| formula | symmetry | system | functional | remark | result |
|---|---|---|---|---|---|
| ZrVAl2 | P4/mmm | - | DFT-r2SCAN | - | phonon-limited resistivity at 300 K 20.9 μΩ cm |
| Al3P2As | C2/m | - | HSE12 | - | theoretical smallest direct gap 1.475 eV |
| HfTiPd2Cu2Al2 | P-4m2 | - | WC | doubtful: it includes the strain energy of another functional's geometry | energy of formation -0.58 eV/atom |
| SrSnS2 | Cm | fixed SrSnSe2 cell | Hartree-Fock | - | theoretical band gap 6.05 eV |